Computed values

Compound  Space group  Functional  Remark  Highest phonon wavenumber at q = 0 (without LO–TO splitting) [cm-1]
Al3 Nb1 Ti2  P-3m1  PBEsol  without LO-TO splitting  345
Fe1 Ni1 Se2  P-3m1  PBE  without LO-TO splitting  210
FePd  R-3m  SevenNet-l3i5 (machine-learned potential)  without LO-TO splitting  170
C1 N2 Nb1 Ta2  Amm2  PET-MAD-S 1.6 (machine-learned potential)  without LO-TO splitting  741
ZrTi5N6  C2/m  PET-OMat-S (machine-learned potential)  without LO-TO splitting  604
Ru1 Se1 Te1  Pmn2_1  PBE  without LO-TO splitting  246
Co1 Ge1 Ir1 Si1  P2_1  PET-OMat-S (machine-learned potential)  without LO-TO splitting  399
Cr1 Sb2 Ti1  P-3m1  PET-OMat-S (machine-learned potential)  without LO-TO splitting  238
Co1 O1 Pt1 Se1  R3m  MACE-MPA-0 (machine-learned potential)  doubtful: it relaxed to a cell whose proportions differ from the given one's by over 8%; without LO-TO splitting  398
Ga1 Mg1 Ru1 Zr1  F-43m  PET-OMAD-S (machine-learned potential)  without LO-TO splitting  278
ordered GaP0.2As0.8  R3m  MACE-MPA-0 (machine-learned potential)  without LO-TO splitting  345
YSc2N3  Immm  SevenNet-0 (machine-learned potential)  without LO-TO splitting  547